Compound & Symmetry & System & Theory & Remark & Substitutional energy [eV] \\
\hline
S$_2$SeTeZn$_4$ & #156 & I substituting for Te (ITe) (site 1 of 2), 1 in 8 & DFT-r2SCAN & - & 1.25 \\
CoFeHfSi$_2$ & #119 & Mn substituting for Co (MnCo), 1 in 5 & PET-OMat-S (machine-learned potential) & - & 0.60 \\
Nb$_3$V$_8$Zr & #156 & Ta substituting for vanadium ($\mathrm{Ta_{V}}$) (site 2 of 4), 1 in 24 & SevenNet-0 (machine-learned potential) & - & 0.30 \\
alpha-GeSe & Pnma & Bi substituting for Se, 1 in 16 & r2SCAN+rVV10 & - & 1.85 \\
ordered Sn$_{0.1875}$Si$_{0.3125}$Ge$_{0.5}$ & #160 & As substituting for Ge (AsGe) (site 5 of 8), 1 in 24 & DFT-r2SCAN & - & 0.61 \\
4H-niobium(IV) selenide & #187 & Te substituting for Se (TeSe) (site 3 of 4), 1 in 24 & rVV10 & doubtful: it includes the strain energy of another functional's geometry & 0.76 \\
silver thioaluminate & #156 & Co substituting for Ag (CoAg), 1 in 9 & r2SCAN+rVV10 & - & 0.85 \\
SbSeTe & #12 & Ge substituting for Sb (GeSb), 1 in 12 & DFT-PBEsol & - & 0.28 \\